| Compound | Space group | Method | Result |
|---|---|---|---|
| AgScTe2 | P-3m1 | r2SCAN+rVV10 shifted to the HSE06 gap | calculated onset above band gap 0.85 eV; onset of direct absorption at 10 per μm 1.74 eV; direct absorption at 589 nm 30 per μm; efficiency of an ideal solar cell 0.5 μm thick by direct absorption 11.0 % |
| Ba3SrAu intermetallic | Cm, #8 | r2SCAN meta-GGA | volume 51.0 Å³ per atom |